Simulation summary

Task: estimate the rev-vdW-DF2 result for BH adsorbed on Mo(110) precovered with 23.2 B per nm² (1.12 nm² cell).
Answer: shortest B(adsorbate)–B(surface) bond length 1.90 Å, d(B_ads–Mo_surf), shortest 2.70 Å and length of the B–H bond in the adsorbed state 1.20 Å